Q: What does PBEsol + spin-orbit coupling + Landauer transport give for the bcc Mo(110) / 4 atomic planes of hcp Ti(0001) / bcc W(110) junction (from bottom to top, 15:14:15 cell coincidence, strain no more than 1.2%, close-packed rows aligned) (remark: the same calculation in r2SCAN missed its lab check on sharp joins of pure metals; an idealized interface)?
A: The resistance-area product is 3.17 fΩ m², the mean electron reflectance for upward incidence from the lower Mo is 80.0 %, the ⟨R⟩ for electrons impinging from the top W lead is 68.7 % and the Landauer conductance per unit area is 0.2349 ×10¹⁵ S/m².

Q: What does HSE06 on r2SCAN geometries give for a Zn atom (bonded to 4 O; 3.55 Å from the defect) at an O vacancy (charge 0; the missing O was bonded to 1 In and 3 Zn; nearest metals In at 1.5 Å, Zn at 1.7 Å, Zn at 2.4 Å, Zn at 2.4 Å and In at 3.4 Å) in amorphous In-Zn oxide (In:Zn = 1:1) (remark: such values missed their lab check; a learned potential made the glass)?
A: The ⁶⁷Zn quadrupolar coupling constant C_Q is 20.8 MHz.

Q: What does r²SCAN give for an O atom (bonded to 1 Ga and 2 Zn; 3.32 Å from the defect) at an O vacancy (charge 0; the missing O was bonded to 2 Ga and 1 Zn; nearest metals Ga at 1.5 Å, Ga at 1.7 Å, Zn at 2.2 Å, Ga at 3.2 Å and Ga at 3.3 Å) in amorphous GaZnO_x (Ga/Zn = 2/1) (remark: such values missed their lab check; a learned potential made the glass)?
A: The ¹⁷O quadrupole coupling constant (C_Q) is 4.97 MHz and the quadrupolar asymmetry parameter η_Q is 0.34.

Q: What does HSE06//r2SCAN+rVV10 give for the reaction NH2(surface) + HF(g) → F(surface) + NH3(g) on AlN(0001) with 75% of the surface Al atoms terminated by NH2 and 25% by NH3, after replacement of 1.0 NH2/nm² with F (1.00 nm² supercell) (remark: not checked against measurements; the polar slab has an unscreened field)?
A: The coverage-averaged reaction energy, 0 → this coverage is -1.76 eV.

Task: estimate the PBE0-D3(BJ) result for the gas-phase reaction V(OEt)4 → V(OEt)3 + OEt (remark: not checked against measurements).
Answer: BDE_298 326.3 kJ mol⁻¹ and reaction entropy change at 298 K, 1 bar 217 J/(mol K)

Q: What does r2SCAN on r2SCAN+rVV10 geometries give for intact adsorbed 1,3-dimethylimidazol-2-ylidene on Si0.5Ge0.5(100)-(2×1), with one H on each dimer atom (coverage 0.82 per nm²) (remark: one random arrangement of the alloy; at best metastable, as a reacted form is lower; a bond of the surface opens)?
A: The vacuum level with the adsorbate relative to that of the adsorbate-free surface is -1.66 eV.

Q: What does ωB97M-V//r2SCAN+rVV10 give for BMe3 adsorbed on amorphous HfO2 with 6.7 OH per nm² (coverage 0.84 per nm², intact) (remark: not checked against measurements; one small patch, and a learned potential made the glass)?
A: The E_ads (negative for stable adsorption) is -0.84 eV.

Task: estimate the PBEsol result for S substituting for Si at the coincidence interface of C54 TiSi2(001) with Ti-terminated TiN(111) (one solute atom per 1.38 nm², matched at 7:19 surface cells, rotated by 4.2°, TiN strained by -3.1% and -3.6%, with a the shortest axis and c the longest) (remark: not checked against measurements; an idealized interface, with no sites tried inside the TiN; the host has moments that may be an artifact; the interface was relaxed in a higher electronic state).
Answer: ΔE_seg for the lowest-energy segregation site, bulk TiSi2 substitutional reference (negative = attractive) -1.17 eV

Task: estimate the r2SCAN+rVV10 result for the reaction SiCl2(g) → SiCl2* (addition to dangling bonds; the Si atom bridges the two sites) at two neighbouring rebonded atoms at a step's foot (bare Si and bare Si) on otherwise H-terminated Si(001)-(2×1) with rebonded SB steps (4.73 nm² supercell) (remark: not checked against measurements).
Answer: E_rxn (product vs. separated reactants) -3.27 eV

Task: estimate the rev-vdW-DF2 result for the reaction Ta(CH3)3(NH3)Cl2* → Ta(CH3)2(NH3)Cl2* + CH3* on N-terminated ε-TaN(10-11) (remark: this method missed its lab check; the barrier may be far too high, as the path may not begin at the reactant's lowest pose).
Answer: reaction barrier measured from the adsorbed reactant 0.66 eV

Q: What does r²SCAN give for H interstitial in amorphous In-Ga-Zn-O (In:Ga:Zn = 2:1:1) (averaged over the O sites of 3 In + 1 Zn type) (remark: a learned potential made the glass; not checked against measurements)?
A: The energy relative to the average O site, charge +1 is 0.02 eV.

Q: What does r2SCAN+rVV10 give for wurtzite AlN co-doped with Mg (8.33% of cation sites) and Hf (8.33% of cation sites) ((0001)-oriented film at 0% biaxial strain, single Al40Mg4Hf4N48 special quasirandom structure)?
A: The crystal volume per cation-sublattice site is 21.77 Å3, the lattice constant ratio (c/a) is 1.576, the ū (cell-averaged internal parameter) is 0.3864 and the mean of the two in-plane normal stresses (positive in tension) is 0.0 GPa.